[DFT (r2SCAN)] Mg3ZnAg2F10 (#8): formation energy referenced to the Cmcm phases of Mg2AgF5 and Zn2AgF5 = 0.138 meV atom⁻¹